Zr2Co3Al (#194) by r2SCAN => mass per unit volume 7.37 g/cc, energy relative to competing phases 117 meV per atom, cohesive energy per atom 5.19 eV/atom, DOS at EF 0.75 per eV per atom
KSi25P5 (#44) by a learned potential, on slabs that it relaxed and DFT didn't => average surface energy of the equilibrium crystal shape from slabs relaxed with a machine-learned potential rather than DFT 0.53 J m-2, area fraction of the dominant facet family in the Wulff shape (MLIP-relaxed slabs, no DFT relaxation) 75 %, Wulff shape flatness (MLIP-relaxed slabs, no DFT relaxation) 5.44, Wulff shape elongation (MLIP-relaxed slabs, no DFT relaxation) 1.03, equilibrium morphology sphericity (slabs optimised by ML potential, not by DFT) 0.59
BiSbS3 (#62) by HSE06+D3 => calculated direct band gap 1.62 eV, calculated band-gap energy (incl. SOC) 1.28 eV, mass per unit volume 6.09 g/cc, energy relative to competing phases 2 meV per atom
Nd3Ac5O12(11-20) (#156) by r2SCAN => surface energy per unit area 1.22 J m-2